First-principles data

crystal & space group & case & theory & remark & result & experimental value \\
\hline
subsurface interstitial F in stepped Rh(211) & - & F coverage 5.6 atoms/nm² (4 per cell), most weakly bound atom at its most stable site 2.15–4.3 Å below the surface, the rest staying adsorbed & rev-vdW-DF2 & - & F height above the topmost atoms of the clean surface -3.46 Å; shortest F–Rh distance 2.00 Å; minimum separation between this F and the remaining F adatoms 5.13 Å; Bader charge of the fluorine atom -0.63 e & - \\
C on Ga's site with added H near the interface of Al2O3 on GaN(0001) & - & depth 1.3 Å in the GaN, Ga-polar (0001) face against Al$_{2}$O$_{3}$, interface 1 & HSE06 & one site in one model; the passivant doesn't stay bonded at the defect; this method missed its lab check & isotropic C$\bar{1}$3 HFC of the atom with the most spin, q = +1 218.3 MHz & - \\
α-alumina & R$\bar{3}$c & complex of a hydrogen interstitial and a hafnium dopant on an aluminum site, charge +1, spin 1/2, about C1 symmetry, nucleus: H with 2 O at 1.78 to 2.03 Å, 1 Hf at 1.92 Å and 1 Al at 1.93 Å, part of the defect and with the most spin & PBEsol on HSE06 geometries & this charge is never the stable one & isotropic hyperfine constant a of the ¹H nucleus 1035 MHz; T(¹H) (A∥ = A$_{iso}$ + 2T) 12.5 MHz; Voronoi atomic spin population ρ 0.523 electrons & - \\
rutile SnO2 & P42/mnm & Zn on Sn's site, net spin 1 μB at charge -1 and 0 μB at charge -2 & DD-r2SCAN & the carrier changes its orbital on the way; such barriers missed their lab check, and real ones can be far lower & electron capture barrier E$_{b}$ (classical, CCD, initial charge state q = -1) 0.09 eV; Marcus barrier for electron capture in charge state -1 0.15 eV; Marcus barrier for valence-band hole capture by the -2 charge state 0.10 eV & - \\
amorphous In-Zn-O with In:Zn = 2:1 & - & O atom (bonded to 3 In and 1 Zn; 3.06 Å from the defect) at interstitial H (charge -1; as H on metal; nearest metals In at 1.8 Å, In at 1.9 Å, Zn at 2.9 Å, In at 3.0 Å and In at 3.2 Å) & r2SCAN & not checked against measurements; a learned potential made the glass; usually not the lowest form at this charge; without the cell's charged background, about 0.2 eV higher per unit of positive charge; with the core hole its sign may differ & initial-state oxygen 1s core-electron binding energy minus its mean value in the film without defects -0.33 eV; O 1s BE shift (initial state only, same atom, defective minus pristine) 0.04 eV & - \\
β-Si$_{3}$N$_{4}$(0001) terminated with 6.0 OH and 6.0 NH groups per nm² & - & reaction O-H* + ZnEt2 → O-ZnEt* + C2H6 (first ligand exchange), 1.50 nm² slab cell & transition-state theory on ωB97M-V//r2SCAN+rVV10 with a CCSD(T) cluster correction & r2SCAN+rVV10 missed its lab check on barriers & lg(k/s⁻¹), adsorbed state → TS, at 100 °C 1.7; lg(k/s⁻¹), adsorbed state → TS, at 200 °C 4.1; lg(k/s⁻¹), adsorbed state → TS, at 300 °C 5.6; lg(k/s⁻¹), adsorbed state → TS, at 400 °C 6.7 & - \\
amorphous Ga-Zn oxide (Ga:Zn = 5:1) & - & O atom (bonded to 3 Ga; 2.78 Å from the defect) at interstitial H (charge -1; as a hydroxyl; nearest metals Ga at 2.4 Å, Ga at 2.5 Å, Ga at 2.5 Å, Ga at 2.7 Å and Ga at 2.9 Å) & r2SCAN & such values missed their lab check; a learned potential made the glass; metals trap two of the electrons; includes a lasting rearrangement of the glass & C_Q(¹⁷O) 5.69 MHz; quadrupolar asymmetry 0.25 & - \\
clean (111) surface of Cu$_{2}$O & - & surface Cu atom (bonded to O, and to C of the adsorbate; 0.5 Å below the adsorbate-free surface's top heavy atom) beside intact adsorbed hexafluoroacetylacetone (enol), adsorbed at an areal density of 0.81/nm² & PBEsol ΔSCF on r2SCAN+rVV10 geometries & its lab check passed, but had no case like this; another termination may be more stable; the surface is metastable, as it has a lower form; includes a rearrangement of the slab; at best metastable, as a reacted form is lower; less sure for a transition metal in a compound & ΔE$_{B}$(Cu 2p3/2) relative to the substrate line 0.43 eV & - \\
the aqueous cleavage of the Si-O bond of SiH(GeH3)2-OH (a cluster model of SiGe) by water (helped by H3PO4) & - & 3 further explicit waters, etchant at 1 mol/L, associative path & LC-ωPBE-D3(BJ)/SMD//B3LYP-D4 & this method missed its lab check & effective activation Gibbs energy at 25 °C (maximum rise above the lowest preceding minimum, reactants included) 62.8 kJ mol⁻¹; decadic logarithm of the Eyring–Polanyi rate per bond in s⁻¹ at 25 °C with etchant at 1 mol dm⁻³ 1.8 & - \\
monoclinic scandium aluminum nitride (ScAl$_{7}$N$_{8}$) & Cm & rhenium dopant on an aluminum site, atomically ordered alloy, substitution at the 2a Wyckoff site, 4 neighbouring N atoms, average site–N distance 1.91 Å & r2SCAN with HSE06 band edges & such peaks were too low in GaN & vertical emission energy for radiative electron capture by the +2 state 2.32 eV & - \\
adsorbate-free Ru(0001) & - & band of the antisymmetric Ru-N stretch of N bonded to C and three Ru (2 modes per cell) at the reacting site after the step NMe2* → NMe* + CH3* (earlier: NMe2 is adsorbed alone), lateral cell size 1.0 nm² & rev-vdW-DF2 & the product may have lower forms & average bond length for the stretching mode 2.017 Å & - \\
4H-SiC & P63mc & Mg on Si's site next to Mg on Si's site, on the hexagonal site of Si and the quasi-cubic site of Si, net spin 3 μB at charge -1 and 2 μB at charge -2, in a metastable form at charge -2 & DD-r2SCAN & the spin is unsure; the pair isn't bound at some charges; the carrier changes its orbital on the way; from an extrapolated curve; such barriers missed their lab check, and real ones can be far lower & electron capture barrier E$_{b}$ (classical, CCD, initial charge state q = -1) 1.82 eV & - \\
monoclinic HfO2 & P21/c & Sc on Hf's site next to Zr on Hf's site, charge 0, spin 1/2, about C1 symmetry, nucleus: O with 2 Hf at 2.02 to 2.11 Å and 1 Sc at 2.06 Å, 2.77 Å from the atom with the most spin & HSE06 & - & atomic p spin population ρ$_{p}$ (PAW sphere) 0.031 electrons & - \\
zinc-blende gallium arsenide & - & tin dopant on an arsenic site, +1 charge state with 2 unpaired e⁻ & PBEsol & rough, as its electronic state depends on the k-points & shortest Sn–Ga distance around Sn (×3) 2.57 Å; force constant k of the Sn–Ga stretch (3 nearest Ga atoms) 5.5 eV/Å²; distance between Sn and its 4th closest Ga neighbour 2.60 Å; Sn–Ga stretching force constant for the 4th nearest Ga atom 6.2 eV/Å² & - \\
O-vacancy center plus extra H in the near-interface region of the SiO$_{2}$/Si(001) structure & - & in the amorphous SiO$_{2}$, 0.5 Å away from interface 1 & HSE06 & one site in one model & total spin magnetisation in charge state 0 1 μB; length of the shortest bond formed by the H atom, with Si, charge state 0 1.470 Å; intrinsic atomic orbital charge, H atom, q = 0 -0.15 e; maximum on-site spin moment from Hirshfeld partitioning, on Si, charge state 0 0.46 μB & - \\
Ni/Si-terminated NiSi(111) precovered with 1.9 (EtCp) per nm², with SiH$_{2}$I adsorbed & - & simulation cell of 1.54 nm² in the surface plane & rev-vdW-DF2 & this method missed its lab check on clean surfaces & energy of formation from SiH$_{4}$(g), HI(g) and H$_{2}$(g) -1.86 eV & - \\
non-crystalline In–Ga–Zn oxide with [In]:[Ga]:[Zn] = 3:2:1 & - & O atom (bonded to 2 In and 1 Ga; 2.87 Å from the defect) at interstitial H (charge -1; as H on metal; nearest metals Zn at 1.7 Å, In at 2.0 Å, Ga at 3.0 Å, In at 3.3 Å and Zn at 3.4 Å) & r2SCAN & such values missed their lab check; a learned potential made the glass; usually not the lowest form at this charge; includes a lasting rearrangement of the glass & C_Q(¹⁷O) 4.96 MHz; quadrupolar asymmetry 0.24 & - \\
glassy Zn$_{2}$SiO$_{4}$ & - & reaction Zn-O + H2 → Zn-H + H-O of one molecule with one Zn-O bond, one representative bond of length 1.87 Å between the attacked Zn (bound to 4 O) and the departing O (bound to 1 Si and 2 Zn, at 111° and 127° to the bond) & r2SCAN+rVV10 & a learned potential made the glass & calculated E$_{LUMO}$ − E$_{HOMO}$ at Γ for the starting cell without the molecule 2.74 eV; calculated cell bandgap at the Γ point with the molecule adjacent, prior to reaction 2.80 eV & - \\
monoclinic zirconia & - & complex of a fluorine dopant on an oxygen site and a chlorine dopant on an oxygen site, defect charge 0, O site with CN = 3, host d(O–Zr) = 2.05–2.16 Å & r2SCAN & such values missed their lab check, which had only other elements & initial-state shift in Zr 3d core-electron binding energy (ΔCEBE) from its perfect-crystal value, for a single atom 2.0 Å from the defect center -0.91 eV; initial-state shift in Zr 3d core-electron binding energy (ΔCEBE) from its perfect-crystal value, for a single atom 2.6 Å from the defect center 0.28 eV; average change in zirconium 3d binding energy from its perfect-crystal value for 2 atoms 3.0 Å from the defect center (initial-state approximation) 0.27 eV; initial-state shift in Zr 3d core-electron binding energy (ΔCEBE) from its perfect-crystal value, for a single atom 3.7 Å from the defect center 0.15 eV; initial-state shift in Zr 3d core-electron binding energy (ΔCEBE) from its perfect-crystal value, for a single atom 4.2 Å from the defect center -0.64 eV; initial-state shift in Zr 3d core-electron binding energy (ΔCEBE) from its perfect-crystal value, for a single atom 5.0 Å from the defect center -0.61 eV & - \\
glassy Hf$_{2}$Si$_{2}$O$_{5}$N$_{2}$ & - & reaction Hf-O + H2 → Hf-H + H-O of one molecule with one Hf-O bond, at one 2.11 Å bond picked for a low product, with the attacked Hf bonded to 4 O and 2 N, and the leaving O to 3 Hf at angles of 91° and 122° to the bond & transition-state theory on r2SCAN+rVV10 & not checked against measurements; a learned potential made the glass; no tunnelling or back reaction & log10(A/s⁻¹) at 25 °C (ZPE term included in A) 13.9; log10(A/s⁻¹) at 400 °C (ZPE term included in A) 13.4; log10(A/s⁻¹) at 900 °C (ZPE term included in A) 13.2 & - \\
hexagonal cobalt(40$\bar{4}$3) surface & P6$_{3}$/mmc & miscut from (10$\bar{1}$1), no reconstruction, short first interlayer spacing on the terrace, second-lowest-energy step-edge termination (PBEsol), minimum coordination number 6 at Co & LDA on rescaled PBEsol geometries & not checked against measurements & γ$_{surf}$ 3.30 J/m2 & Co (Fm-3m): mean surface energy = 2.282 J/m² (high temperature, near melting point) \\
cubic boron arsenide & F$\bar{4}$3m & molybdenum dopant on a boron site, charge state q = 0, spin S = 1/2 & r2SCAN & rough, as its electronic state depends on the k-points & shortest Mo–As distance around Mo (×4) 2.35 Å; force constant k of the Mo–As stretch (4 nearest As atoms) 16.1 eV/Å² & - \\
galena (lead sulfide) & - & nickel interstitial & r2SCAN+rVV10 with HSE06 band edges & a lower state may be missing; spin-orbit coupling matters here, and is left out; less sure for a partly filled d or f shell; this method missed its lab check & (+/0) CTL above the VBM 0.35 eV; (+/0) CTL below the CBM 0.45 eV & PbS (Fm-3m): defect level below the conduction band = 0.03 eV (for Ni, donor, interstitial, Hall effect) \\
2H-molybdenum ditelluride & P6$_{3}$/mmc & magnesium dopant on a molybdenum site & r2SCAN+rVV10 & this charge state isn't settled & shortest Mg–Te bond length, q = 0 2.78 Å; Mg off-site displacement, q = 0 0.30 Å; shortest Mg–Te bond length, q = -1 2.80 Å; Mg off-site displacement, q = -1 0.16 Å & - \\
gas-phase formation of HfH$_{2}$(CH$_{3}$O)$_{2}$ and CH$_{3}$OH from HfH(CH$_{3}$O)$_{3}$ and H$_{2}$ by protonolysis & - & - & PBE0-D3(BJ)//ωB97X-D3(BJ) & the same calculation in ωB97M-V missed its lab check on activation energies; the saddle lies below the separated products & activation enthalpy at 298 K relative to the separated reactants on the singlet surface 122.8 kJ mol⁻¹ & - \\
amorphous In-Ga-Zn oxide (In:Ga:Zn = 3:1:1) & - & O atom (neighbours In at 2.04 Å (which has 4 O), In at 2.05 Å (6 O), In at 2.10 Å (5 O)), defect-free, quenched sample 6, 1 eV broadening, energy scale calibrated to ZnO's measured peak & LAK with a full core hole on r2SCAN geometries & not checked against measurements; a learned potential made the glass & O K-edge absorption cross section at the 1st of 3 peaks 1.13 Mb; X-ray absorption cross-section σ at the 2nd of 3 O K-edge peaks 0.88 Mb; σ$_{abs}$ at the 3rd of 3 O K-edge peaks 0.40 Mb & - \\
vacant O site in amorphous In–Sn–Zn oxide (In:Sn:Zn = 1:1:1) & - & sample size 20 (sites that can act as electron traps), Fermi level at E$_{C}$ & HSE06 (relaxed in HSE06) & a learned potential made the glass; not checked against measurements & fraction of sites for which q = +2 is the stable charge state 75 %; fraction of sites for which q = 0 is the stable charge state 25 % & - \\
EtSH adsorbed on Ge(100)-(2×1), with one SH and one H on each dimer, and every SH on the same side of the row & - & adsorbed as the whole molecule, 0.78 per square nanometre & r2SCAN+rVV10 & - & adsorption-induced deformation energy of the surface 0.01 eV; deformation energy of the adsorbate 0.00 eV; interaction energy of the deformed adsorbate and surface -0.44 eV; nonlocal dispersion contribution to the adsorption energy -0.23 eV & - \\
cation-codoped polar orthorhombic ZrO$_{2}$ containing Zn (3.12% of cation sites) and Mo (3.12% of cation sites) & - & unstressed, disorder represented by a single Zr$_{30}$ZnMoO$_{64}$ quasirandom cell & r2SCAN+rVV10 & - & mean polar displacement of the anions from their fluorite sites 0.280 Å & - \\
HfZrO4 & Pc & Ta on Hf's site next to Y on Zr's site, polar orthorhombic phase, Hf and Zr in alternate (001) planes, charge -1, spin 1/2, about C1 symmetry, nucleus: Zr with 7 O at 2.05 to 2.25 Å, 3.46 Å from the atom with the most spin & HSE06 & hardly checked against measurements for such a metal; the isotropic part is numerically unsure by about 3 MHz; the isotropic part lacks core polarization & zirconium-91 principal hyperfine coupling (smallest in magnitude) -8.40 MHz; ⁹¹Zr hyperfine interaction tensor eigenvalue of second-largest magnitude -8.97 MHz; largest-magnitude principal value of the ⁹¹Zr hyperfine tensor -9.89 MHz & - \\
amorphous In-Zn-O with In:Zn = 1:2 & - & O atom (neighbours Zn at 2.03 Å (which has 5 O), In at 2.14 Å (6 O), Zn at 2.15 Å (4 O), In at 2.19 Å (5 O)), melt-quench model no. 4, without defects, 1 eV smearing, energy calibration from the experimental ZnO peak position & r2SCAN with half a core hole & not checked against measurements; a learned potential made the glass & O K-edge absorption cross section at the 1st of 3 peaks 1.00 Mb; X-ray absorption cross-section σ at the 2nd of 3 O K-edge peaks 1.02 Mb; σ$_{abs}$ at the 3rd of 3 O K-edge peaks 0.97 Mb & - \\
cubic gallium aluminum phosphide (Ga$_{3}$AlP$_{4}$) & P$\bar{4}$3m & selenium dopant on a phosphorus site, chemically ordered alloy & DD-RSH-CAM & a further charge may be stable; this method missed its lab check & most positive thermodynamically stable charge state 1 e; lower end of the stable charge-state range 0.00 e & - \\